Computed values

crystal	space group	system	functional	remark	surface energy per unit area [J/m^2]
galena (PbS)	-	(001) slab, 8.8 Å thick film	LAK	doubtful: it includes the strain energy of another functional's geometry	0.27
(001) Cu2Sb-type Mn₂As surface	-	6.3 Å thick film	PBEsol	doubtful: it includes the strain energy of another functional's geometry	1.30
(001) Ta₃Ge₂Si₄ surface	#21	13.2 Å thick film	PBEsol	-	2.63
(110) WGeSi surface	#107	11.6 Å thick film	PBE	-	1.95
(100) Co₂Sb surface	#129	9.3 Å thick film	LDA	doubtful: it includes the strain energy of another functional's geometry	1.94
(112̄0) ZnCuSSe surface	#156	7.6 Å thick film	PBEsol	doubtful: it includes the strain energy of another functional's geometry	0.50
(112̄0) AlGa₂Sb₃ surface	#156	4.3 Å thick film	r2SCAN	doubtful: it includes the strain energy of another functional's geometry	0.48
(100) TaTiS₂ surface	#44	4.9 Å thick film	PET-MAD-S 1.6 (machine-learned potential)	-	1.35
(100) FeMgF₄ surface	#65	6.7 Å thick film	PBEsol	-	0.49
(112̄0) PbTaSe₂ surface	#187	8.5 Å thick film	PW91	doubtful: it includes the strain energy of another functional's geometry	0.83
(001) ordered In₀.₅Ga₀.₅Bi surface	#115	4.7 Å thick film	PBEsol	doubtful: it includes the strain energy of another functional's geometry	0.29
CoNiB2	Amm2	(010) surface, 7.3 Å film	PBE	-	2.74